Simulation summary

compound	symmetry	system	method	remark	defect formation enthalpy ΔHf [eV]
La5YAs6	C2/m	neutral Y interstitial, 36-atom cell, from the pure elements	r²SCAN+SOC	doubtful: it includes the strain energy of another functional's geometry	2.41
Y2HfN3	I4/mmm	neutral Hf-on-Y antisite, 30-atom supercell, elemental reference states	DFT (PBEsol)	-	-0.12